We ran r2SCAN on MnSn (P6/mmm) and found that its calculated E_g (with SOC) is 0.00 eV.